DFT results

According to MS1, the neutral tin vacancy (V<sub>Sn</sub>) in SrSn<sub>2</sub>Te<sub>3</sub> (P-3m1) (24-atom cell, μ<sub>i</sub> = μ<sub>i</sub>(pure element)) (remark: doubtful: it includes the strain energy of another functional's geometry) has a defect formation energy of 1.34 eV.
According to TPSS, a neutral phosphorus self-interstitial (P<sub>i</sub>) in In<sub>2</sub>GaP<sub>3</sub> (Pmn2<sub>1</sub>) (24-atom cell, μ<sub>i</sub> = μ<sub>i</sub>(pure element)) (remark: doubtful: it includes the strain energy of another functional's geometry) has a defect formation energy of 2.89 eV.
According to r²SCAN, the neutral scandium vacancy (V<sub>Sc</sub>) (8-fold site) in Sc<sub>4</sub>Pt<sub>2</sub>PdAg (R-3m) (32-atom cell, μ<sub>i</sub> = μ<sub>i</sub>(pure element)) has a defect formation energy of 1.99 eV.
According to TM, a neutral Sb-on-B antisite in GaBPSb (P3m1) (36-atom cell, from the pure elements) (remark: doubtful: it includes the strain energy of another functional's geometry) has a defect formation energy of 2.26 eV.
At the GGA-PBEsol level, the neutral silver vacancy (V<sub>Ag</sub>) in TiMo<sub>5</sub>IrAg (Pmm2) (32-atom cell, μ<sub>i</sub> = μ<sub>i</sub>(pure element)) shows a defect formation energy of 1.68 eV.
According to rev-vdW-DF2, a neutral Pt vacancy in Ti2RhPtCu2Al2 (P-4m2) (32-atom cell, from the pure elements) (remark: doubtful: it includes the strain energy of another functional's geometry) has a defect formation energy of 3.16 eV.
At the GGA-PBEsol level, a neutral aluminum antisite on the magnesium site (Al<sub>Mg</sub>) (next to 11 Al and 1 Mg) in Mg<sub>3</sub>Al<sub>13</sub> (Amm2) (supercell size: 32 atoms, chemical potential limit: Mg-rich) shows a defect formation energy of -0.04 eV.
According to SCAN+rVV10, a neutral arsenic self-interstitial (As<sub>i</sub>) in Al<sub>6</sub>P<sub>4</sub>AsSb (Pm) (48-atom cell, μ<sub>i</sub> = μ<sub>i</sub>(pure element)) (remark: doubtful: it includes the strain energy of another functional's geometry) has a defect formation energy of 3.16 eV.